Computed values

[SevenNet-l3i5 (machine-learned potential)] rutile SnO₂, (001) in-plane biaxial strain of -1%: lowest zone-center optical phonon frequency (negative if imaginary) = 101.7 cm-1
[PBE] In₂SrSi₂ (space group I4/mmm, no. 139): lowest zone-center optical phonon frequency (negative if imaginary) = 65.37 cm-1
[PBE+D3(BJ)] Ga₂In₂SSe₃ (space group P3m1, no. 156): lowest zone-center optical phonon frequency (negative if imaginary) = 19.95 cm-1
[PBEsol] Al2PSb (space group R3m), at 8 GPa: lowest zone-center optical phonon frequency (negative if imaginary) = 47.91 cm-1